r²SCAN+rVV10 predicts that RhSeF (space group No. 12) (T/K = 600) has a median phonon MFP for thermal transport of 17 nm, a median velocity of the phonons responsible for heat conduction of 2.4 km s⁻¹ and a median phonon scattering time for heat-carrying modes of 6.7 ps. r²SCAN+U gives TiTa₃O₆ (space group No. 148) (T/K = 600) a median phonon MFP for thermal transport of 52 nm, a median velocity of the phonons responsible for heat conduction of 3.1 km s⁻¹ and a median phonon scattering time for heat-carrying modes of 15 ps. r²SCAN+rVV10 predicts that SrLa₂Te₄ (space group No. 122) (T/K = 300) has a median phonon MFP for thermal transport of 11 nm, a median velocity of the phonons responsible for heat conduction of 1.7 km s⁻¹ and a median phonon scattering time for heat-carrying modes of 6.5 ps. r²SCAN gives LiSr₂CoN₂ (space group No. 136) (T/K = 600) a median phonon MFP for thermal transport of 17 nm, a median velocity of the phonons responsible for heat conduction of 2.4 km s⁻¹ and a median phonon scattering time for heat-carrying modes of 7.4 ps. r²SCAN predicts that InGa₃O₆ (space group No. 2) (T/K = 600) has a median phonon MFP for thermal transport of 36 nm, a median velocity of the phonons responsible for heat conduction of 3.2 km s⁻¹ and a median phonon scattering time for heat-carrying modes of 9.1 ps. r²SCAN+rVV10 predicts that AlSiSe (space group No. 166) (T/K = 300) has a median phonon MFP for thermal transport of 110 nm, a median velocity of the phonons responsible for heat conduction of 3.0 km s⁻¹ and a median phonon scattering time for heat-carrying modes of 37 ps. r²SCAN predicts that La₂AgP₂O (space group No. 12) (T/K = 300) has a median phonon MFP for thermal transport of 32 nm, a median velocity of the phonons responsible for heat conduction of 2.3 km s⁻¹ and a median phonon scattering time for heat-carrying modes of 11 ps. r²SCAN predicts that NaZnP (space group No. 129) (T/K = 300) has a median phonon MFP for thermal transport of 18 nm, a median velocity of the phonons responsible for heat conduction of 2.5 km s⁻¹ and a median phonon scattering time for heat-carrying modes of 6.3 ps. r²SCAN gives Ga₄SnO₇ (space group No. 31) (T/K = 600) a median phonon MFP for thermal transport of 17 nm, a median velocity of the phonons responsible for heat conduction of 2.2 km s⁻¹ and a median phonon scattering time for heat-carrying modes of 7.5 ps. r²SCAN+rVV10 gives AsP₃ (space group No. 6) (T/K = 300) a median phonon MFP for thermal transport of 19 nm, a median velocity of the phonons responsible for heat conduction of 2.9 km s⁻¹ and a median phonon scattering time for heat-carrying modes of 6.3 ps. r²SCAN gives Mg₃TeO₆ (space group No. 148) (T/K = 600) a median phonon MFP for thermal transport of 18 nm, a median velocity of the phonons responsible for heat conduction of 4.1 km s⁻¹ and a median phonon scattering time for heat-carrying modes of 3.9 ps. r²SCAN+rVV10 gives zinc-blende InSb (space group F-43m) (at 300 K) a median phonon MFP for thermal transport of 320 nm, a median velocity of the phonons responsible for heat conduction of 1.9 km s⁻¹ and a median phonon scattering time for heat-carrying modes of 140 ps. r²SCAN gives Dy₂OS₂ (space group No. 14) (T/K = 600) a median phonon MFP for thermal transport of 20 nm, a median velocity of the phonons responsible for heat conduction of 2.3 km s⁻¹ and a median phonon scattering time for heat-carrying modes of 7.8 ps. r²SCAN predicts that Fe₅SiB₂ (space group No. 140) (T/K = 300) has a median phonon MFP for thermal transport of 49 nm, a median velocity of the phonons responsible for heat conduction of 3.7 km s⁻¹ and a median phonon scattering time for heat-carrying modes of 14 ps. r²SCAN+rVV10 predicts that ScPS4 (space group P-1) (at 600 K) has a median phonon MFP for thermal transport of 16 nm, a median velocity of the phonons responsible for heat conduction of 2.6 km s⁻¹ and a median phonon scattering time for heat-carrying modes of 5.5 ps. r²SCAN gives Ba2ZnTeO6 (space group Fm-3m) (at 300 K) a median phonon MFP for thermal transport of 16 nm, a median velocity of the phonons responsible for heat conduction of 3.0 km s⁻¹ and a median phonon scattering time for heat-carrying modes of 5.3 ps. r²SCAN predicts that Na₂CuP (space group No. 63) (T/K = 300) has a median phonon MFP for thermal transport of 11 nm, a median velocity of the phonons responsible for heat conduction of 2.4 km s⁻¹ and a median phonon scattering time for heat-carrying modes of 4.3 ps. r²SCAN+rVV10 predicts that Cs₂AgNbS₄ (space group No. 70) (T/K = 300) has a median phonon MFP for thermal transport of 7.3 nm, a median velocity of the phonons responsible for heat conduction of 1.4 km s⁻¹ and a median phonon scattering time for heat-carrying modes of 5.2 ps. r²SCAN+U gives SnGeVO₆ (space group No. 102) (T/K = 600) a median phonon MFP for thermal transport of 21 nm, a median velocity of the phonons responsible for heat conduction of 4.0 km s⁻¹ and a median phonon scattering time for heat-carrying modes of 4.2 ps. r²SCAN+rVV10 predicts that Ba₅TeSe₄ (space group No. 71) (T/K = 300) has a median phonon MFP for thermal transport of 31 nm, a median velocity of the phonons responsible for heat conduction of 1.7 km s⁻¹ and a median phonon scattering time for heat-carrying modes of 17 ps. r²SCAN+rVV10 gives EuI₂ (space group No. 62) (T/K = 300) a median phonon MFP for thermal transport of 22 nm, a median velocity of the phonons responsible for heat conduction of 1.3 km s⁻¹ and a median phonon scattering time for heat-carrying modes of 16 ps. r²SCAN gives AgCuPtO₄ (space group No. 12) (T/K = 300) a median phonon MFP for thermal transport of 29 nm, a median velocity of the phonons responsible for heat conduction of 2.2 km s⁻¹ and a median phonon scattering time for heat-carrying modes of 12 ps. r²SCAN gives Ca₃N₂ (space group No. 12) (T/K = 300) a median phonon MFP for thermal transport of 6.0 nm, a median velocity of the phonons responsible for heat conduction of 3.2 km s⁻¹ and a median phonon scattering time for heat-carrying modes of 1.9 ps. r²SCAN gives Gd2SiO5 (space group P21/c) (at 600 K) a median phonon MFP for thermal transport of 3.3 nm, a median velocity of the phonons responsible for heat conduction of 2.4 km s⁻¹ and a median phonon scattering time for heat-carrying modes of 1.1 ps. r²SCAN predicts that CuGaTeS (space group I212121) (at 300 K) has a median phonon MFP for thermal transport of 110 nm, a median velocity of the phonons responsible for heat conduction of 2.2 km s⁻¹ and a median phonon scattering time for heat-carrying modes of 46 ps. r²SCAN+rVV10 predicts that Cs2CdTe2 (space group Ibam) (at 300 K) has a median phonon MFP for thermal transport of 13 nm, a median velocity of the phonons responsible for heat conduction of 1.2 km s⁻¹ and a median phonon scattering time for heat-carrying modes of 7.4 ps. r²SCAN gives Ba₂AlSbO₆ (space group No. 225) (T/K = 600) a median phonon MFP for thermal transport of 23 nm, a median velocity of the phonons responsible for heat conduction of 3.7 km s⁻¹ and a median phonon scattering time for heat-carrying modes of 4.7 ps. r²SCAN+U gives trirutile Fe₂TeO₆ (T/K = 300) a median phonon MFP for thermal transport of 63 nm, a median velocity of the phonons responsible for heat conduction of 3.9 km s⁻¹ and a median phonon scattering time for heat-carrying modes of 15 ps. r²SCAN+U gives Sr4CoNbO8 (space group Cmmm) (at 300 K) a median phonon MFP for thermal transport of 55 nm, a median velocity of the phonons responsible for heat conduction of 3.4 km s⁻¹ and a median phonon scattering time for heat-carrying modes of 14 ps. r²SCAN gives Mg₄GeSi (space group No. 166) (T/K = 300) a median phonon MFP for thermal transport of 24 nm, a median velocity of the phonons responsible for heat conduction of 3.3 km s⁻¹ and a median phonon scattering time for heat-carrying modes of 7.0 ps. r²SCAN gives FePS (space group No. 31) (T/K = 300) a median phonon MFP for thermal transport of 50 nm, a median velocity of the phonons responsible for heat conduction of 4.0 km s⁻¹ and a median phonon scattering time for heat-carrying modes of 13 ps. r²SCAN gives chalcopyrite CdGeP2 (space group I-42d) (at 300 K) a median phonon MFP for thermal transport of 340 nm, a median velocity of the phonons responsible for heat conduction of 2.6 km s⁻¹ and a median phonon scattering time for heat-carrying modes of 120 ps.